Computed values

HSE06 on r²SCAN+rVV10 geometries run on SnS-type PbGeSSe monolayer with Ge and S on top and Pb and Se on the bottom, relaxed from a polar initial structure (remark: not checked against measurements; another form is lower than the polar one) finished: calculated band gap = 1.60 eV
PBEsol on r²SCAN geometries run on TaB2 [P6/mmm], Mg migration by the vacancy mechanism, on Ta's site, paired with a vacancy of Ta (remark: not checked against measurements; a structure wasn't relaxed in its final electronic state; activation energies built on it missed their lab check) finished: migration barrier (within the (001) plane) = 6.74 eV, upper bound on the migration barrier (in all three dimensions) = 8.99 eV, top of the highest hop in which the guest moves (above the lowest guest-vacancy pair) = 3.00 eV
HSE06 ΔSCF on r²SCAN+rVV10 geometries run on Cu2O(111) (clean surface), O atom (bonded to H and C, and to Cu of the surface; donating an H bond to O) of intact adsorbed MeOH, at a coverage of 0.81/nm² (remark: its lab check passed, but had no case like this; another termination may be more stable; the surface is metastable, as it has a lower form; includes a rearrangement of the slab) finished: core-level O 1s binding energy (from the vacuum level of the adsorbate-free surface, calibrated to one measured line) = 538.95 eV, core-level O 1s binding-energy shift (relative to the substrate's own line) = 3.28 eV
LAK on r²SCAN geometries run on Ga-Zn-O in the amorphous phase (Ga:Zn at. ratio 1:1), O atom (bonded to 3 Ga; 2.82 Å from the defect) at interstitial H (charge -1; as a hydroxyl; nearest metals Ga at 2.3 Å, Zn at 2.4 Å, Zn at 2.6 Å, Zn at 2.7 Å and Zn at 2.9 Å) (remark: such values missed their lab check; a learned potential made the glass; metals trap two of the electrons) finished: quadrupole coupling C_Q of ¹⁷O = 5.79 MHz
r²SCAN on HSE06 geometries run on monoclinic HfO2 [P21/c], S on O's site next to S on O's site, charge +1, spin 1/2, on the O site with 3 Hf at a mean 2.08 Å and the O site with 3 Hf at a mean 2.08 Å, about C1 symmetry, nucleus: O with 4 Hf at 2.08 to 2.27 Å, 6.97 Å from the atom with the most spin (remark: this charge is never the stable one; in a test radical the isotropic part was over 25% off the all-electron value) finished: isotropic ¹⁷O hyperfine coupling a = -7.04 MHz, axial ¹⁷O hyperfine coupling b (A∥ = a + 2b) = -1.72 MHz
rev-vdW-DF2 run on bare AlN(10-10), ordered monolayer of the sulfonic acid C10H5F17O3S (R-SO3H → RSO3* + H*, R = 1H,1H,2H,2H-perfluorodecyl, H* on a surface anion), 2.59 molecules per nm², 2 per cell (remark: this kind of calculation missed its lab check; such tilts were far too large) finished: mean tilt of the tails from the surface normal = 47.5 degrees
binary-encounter-Bethe (BEB) theory on G0W0 levels//ωB97X-D3(BJ) run on gaseous PdH, name: palladium monohydride (remark: not checked against measurements) finished: peak total electron-impact ionization cross section = 7.64 Å², electron energy at the peak of the ionization cross section = 74 eV
r²SCAN on r²SCAN+rVV10 geometries run on Si0.5Ge0.5(100)-(2×1), with one H on each dimer atom, intact adsorbed TaCl5, coverage 0.82 per nm² (remark: one random arrangement of the alloy) finished: shift of the vacuum level by the adsorbate (relative to the adsorbate-free surface) = 0.45 eV
PBEsol on HSE06 geometries run on 3C-gallium phosphide, P on the Ga site (PGa), charge +1, spin 1/2, about C3v symmetry, nucleus: Ga with 4 P at 2.36 to 2.37 Å, 9.86 Å from the atom with the most spin, mean of 3 alike finished: net spin on the atom (in its Voronoi cell) = 0.005 electrons
HSE06 on r²SCAN+rVV10 geometries run on Zn-substituted polar orthorhombic Hf0.5Zr0.5O2 with Zn on 3.12% of cation sites and 1.56% of the O sites vacant to compensate it, Zr16Hf15ZnO63 SQS supercell, one configuration, matched to the polar phase's (001) plane at 0% biaxial strain, own lowest-energy orientation (remark: not checked against measurements) finished: calculated band gap (counting any defect levels) = 5.14 eV
BEEF-vdW on rev-vdW-DF2 geometries run on Pt(111) (clean surface), ordered monolayer of the alkyne C12H5F17 (R-C≡CH → RCC* + ½ H2, R = 1H,1H,2H,2H-perfluorodecyl) (remark: this kind of calculation missed its lab check) finished: packing density with the lowest energy per molecule (out of 2.5, 3 and 3.75) = 2.50 molecules/nm²
HISS run on substitutional Zn on an Hf site near the amorphous HfO2/amorphous InGaZn4O7 interface, z = 1.1 Å into a-HfO2 (z = 0 at interface 2), bonding neighbors: 6 O (remark: one site in one model; shallow levels aren't counted) finished: stable charge with the Fermi level at the VBM of amorphous InGaZn4O7 = 0.00 e, stable charge with the Fermi level at the CBM of amorphous InGaZn4O7 = -2 e
HSE run on silicon monovacancy near the interface of Al2O3 with the (001) face of silicon, 3.0 Å into the Si from interface 2, the lower (001) face of Si against Al2O3, at a site bonded to 4 Si (remark: one site in one model; this method missed its lab check) finished: isotropic Si-29 hyperfine coupling of the atom with the most spin (charge state +1) = -299.8 MHz
r²SCAN on HSE06 geometries run on wurtzite GaN [P63mc], Be on Ga's site next to Fe on Ga's site, charge 0, spin 3, about C1 symmetry, nucleus: Fe with 4 N at 1.96 to 1.98 Å, part of the defect and with the most spin (remark: a state with opposed spins is lower; not HSE06's ground state) finished: net spin on the atom (in its Voronoi cell) = 4.005 electrons
DD-PBE0 on HSE06 geometries run on silicon-I, Pt–S defect pair (PtSi–SSi), charge +1, spin 1/2, about C1 symmetry, nucleus: Si with 4 Si at 2.35 to 2.37 Å, 5.92 Å from the atom with the most spin finished: net spin on the atom (in its Voronoi cell) = 0.028 electrons
HSE run on 4H-SiC [P63mc], Au on Si's site, 4H polytype, charge +1, spin 1, on the hexagonal site of Si, about Cs symmetry, nucleus: C with 4 Si at 1.88 to 1.89 Å, 2.92 Å from the atom with the most spin (remark: the ground state is unsure) finished: principal ¹³C hyperfine value (smallest in size) = 4.24 MHz, principal ¹³C hyperfine value (middle in size) = 4.31 MHz, principal ¹³C hyperfine value (largest in size) = 9.70 MHz, core-polarization part of the isotropic ¹³C hyperfine coupling = -1.78 MHz
ωB97X-D3(BJ) run on post-reaction complex of the ligand exchange IrCl3 + SiH(CH3)3 → IrHCl2 + SiCl(CH3)3 in the gas phase, spin multiplicity 3 finished: Si-Cl distance (bond that the reaction forms) = 2.13 Å, Si-Cl Mayer bond order (bond that the reaction forms) = 0.92
r²SCAN+rVV10 run on RuAl(110)/Pca2_1-Hf0.5Zr0.5O2(001)/RuAl(110) heterostructure under short-circuit boundary conditions, 8 cation planes thick, ordered alloy, CsCl-type RuAl strained to fit the film, abrupt single-domain model, polarization counted from cubic fluorite, with 1/2 O removed and 1/2 F added for each outermost cation at its top interface, polarized away from the top interface, planes counted from the interface that the polarization points away from (remark: not checked against measurements) finished: mean cation Bader charge in cation plane 1 = 2.49 e, mean cation Bader charge in cation plane 2 = 2.67 e, mean cation Bader charge in cation plane 3 = 2.67 e, mean cation Bader charge in cation plane 4 = 2.67 e, mean cation Bader charge in cation plane 5 = 2.67 e, mean cation Bader charge in cation plane 6 = 2.67 e
HSE06 on r²SCAN geometries run on amorphous In-Ga oxide (In:Ga = 2:1), O atom (neighbours Ga at 1.84 Å (which has 3 O), In at 2.09 Å (5 O), In at 2.13 Å (6 O); 3.39 Å from the defect) at an O vacancy holding one H (charge -1; as H on metal; the missing O was bonded to 2 In and 2 Ga; nearest metals In at 1.9 Å, Ga at 1.9 Å, Ga at 2.1 Å, In at 2.6 Å and Ga at 3.5 Å) (remark: such values missed their lab check; a learned potential made the glass; metals trap two of the electrons, and in HSE06 such forms are almost never as stable as charge +1) finished: quadrupole coupling C_Q of ¹⁷O = 4.67 MHz, field-gradient asymmetry η = 0.08
PBE0-D3(BJ) on r²SCAN+rVV10 geometries run on non-crystalline La2Si2O7, reaction Si-O + H2 → Si-H + H-O of one molecule with one Si-O bond, single reaction site chosen for low E_product, 1.64 Å bond, first shell of attacked Si: 4 O, of leaving O: 1 Si and 2 La, θ at O = 96° and 108° relative to the bond (remark: a learned potential made the glass; the highest of 3 saddles; a higher saddle may lie on the way) finished: calculated gap of the cell at Γ (at the transition state) = 6.28 eV
r²SCAN run on amorphous InGaZnO_x (In/Ga/Zn molar ratio 2/3/1), O atom (bonded to 1 In, 1 Ga and 2 Zn; 2.96 Å from the defect) at an O vacancy holding one H (charge +1; as H on metal; the missing O was bonded to 2 Ga and 1 Zn; nearest metals Ga at 1.7 Å, Ga at 1.7 Å, Zn at 2.6 Å, Ga at 3.5 Å and Zn at 3.5 Å) (remark: such values missed their lab check; a learned potential made the glass; includes a lasting rearrangement of the glass; the sign means little, as η is near 1) finished: quadrupole coupling C_Q of ¹⁷O = -3.06 MHz, field-gradient asymmetry η = 0.95
HSE run on beta-Si3N4 [P63/m], vanadium (V, which isn't a vacancy) on Si's site, charge -2, spin 3/2, about Cs symmetry, nucleus: Si with 4 N at 1.64 to 1.77 Å, 2.98 Å from the atom with the most spin (remark: the isotropic part lacks core polarization) finished: isotropic ²⁹Si hyperfine coupling a = -7.36 MHz, axial ²⁹Si hyperfine coupling b (A∥ = a + 2b) = -0.50 MHz
HISS run on an O vacancy with added F near the interface of amorphous Al2O3 on amorphous SiO2, 2.6 Å into the amorphous Al2O3 from interface 1 (remark: one site in one model; a nearby site is lower; a lower state of another sort isn't counted; a lower structure may be missing; not checked against measurements) finished: binding energy (positive if bound) relative to a free F atom (Fermi level at the VBM of amorphous Al2O3) = 3.27 eV, binding energy (positive if bound) relative to a free F atom (Fermi level at mid-gap of amorphous Al2O3) = 6.52 eV
transition-state theory with Eckart tunneling on ωB97M-V//ωB97X-D3(BJ) run on gas-phase protolysis Ti(N(CH3)2)3Cp + N2H4 → Ti(N(CH3)2)2(NH2NH)Cp + HN(CH3)2 (remark: this method missed its lab check on rates) finished: log10 of the rate constant in cm³ molecule⁻¹ s⁻¹ (100 °C, high-pressure limit) = -26.5, log10 of the rate constant in cm³ molecule⁻¹ s⁻¹ (200 °C, high-pressure limit) = -24.4, log10 of the rate constant in cm³ molecule⁻¹ s⁻¹ (300 °C, high-pressure limit) = -23.0, log10 of the rate constant in cm³ molecule⁻¹ s⁻¹ (400 °C, high-pressure limit) = -21.9